Calculated properties

Compound, System, Method, Remark, Result
initially bare W(110) after adding 14.2 F per nm², "one impact of a neutral 25 eV Ar atom, along the surface normal, aimed 0.1 Å off the outermost atom (F), line of flight 0.08 Å from F located 1.6 Å above the top and 1.37 Å from W at the top, substrate at 0 K, depths positive below the host's highest atom, negative above", r2SCAN molecular dynamics, "one trajectory, not a mean", projectile depth after 79.3 fs -2.72 Å; projectile depth after 106.2 fs -3.17 Å; projectile depth after 132.3 fs -3.67 Å; projectile depth after 158.2 fs -4.18 Å
SiO₂(101) (α-cristobalite) with OCH₃ at 4.9 per nm², "one impact of a neutral 25 eV Ar atom, normal incidence (θ = 0°), target point 0.1 Å from the highest Si atom, passing 1.24 Å from H 1.9 Å above the top and 1.33 Å from C 0.8 Å above the top, slab held at 0 K, depth below the uppermost host atom (negative values above it)", r2SCAN molecular dynamics, "one trajectory, not a mean", projectile depth after 1.2 fs -4.58 Å; projectile depth after 7.1 fs -3.93 Å; projectile depth after 13 fs -3.28 Å; projectile depth after 19 fs -2.65 Å; projectile depth after 25.2 fs -2.03 Å; projectile depth after 33 fs -1.36 Å
Si(100)-2×1 fully covered by Br-Si-Si-Br dimers, "one impact of a neutral 25 eV Ne atom, at normal incidence onto a 0 K slab, aimed 0.1 Å from the highest Si, flight line 0.77 Å from Br (2.1 Å above the top) and 0.10 Å from Si (at the top), depth below the top host atom, heights above it negative", r2SCAN molecular dynamics, "one trajectory, not a mean", projectile depth after 0.8 fs -5.37 Å; projectile depth after 5 fs -4.72 Å; projectile depth after 9.3 fs -4.07 Å; projectile depth after 13.8 fs -3.43 Å; projectile depth after 17.3 fs -3.09 Å; projectile depth after 21.1 fs -2.90 Å
"initially bare monoclinic HfO2(-111), after adding 10.7 HF per nm²", "one impact of a neutral 50 eV Ar atom, incident along the normal, on a line that passes 1.26 Å from H 0.3 Å below the top and 1.79 Å from F 0.2 Å below the top, slab at 0 K, depths below the host's highest atom, negative above it", r2SCAN molecular dynamics, "one trajectory, not a mean", projectile depth after 26.6 fs 1.20 Å; projectile depth after 27.8 fs 1.33 Å; projectile depth after 47.2 fs 2.44 Å; projectile depth after 75 fs 1.71 Å; projectile depth after 107.6 fs 0.12 Å; projectile depth after 129.6 fs -0.96 Å